Formula, Space group, Method, Magnetic moment [Bohr magnetons per atom]
triclinic Hg3Cd8HfSe12, P1, r2SCAN+rVV10, 0.00